r2SCAN+rVV10 predicts that As2Se2S in C2/m has a hole effective mass at 25° from the a axis of 0.50 m_e, a b-axis hole mass m_h,b of 0.77 m_e and a valence-band hole effective mass at an angle of 25° to the reciprocal axis c* of 1.5 m_e. r²SCAN predicts that Ca5MgIn6 in Immm has a mean Ca Bader volume of 15.6 Å3, a mean Mg Bader volume of 8.4 Å3 and a mean In Bader volume of 40.2 Å3. r2SCAN+rVV10 predicts that KTlGa2Br8 in R-3 has a ΔE(VB1–VB2) of 0.00 eV. r²SCAN predicts that Ca3Pd4Al2 in C2/m has a density of electronic states at ε_F of 0.45 per eV per atom.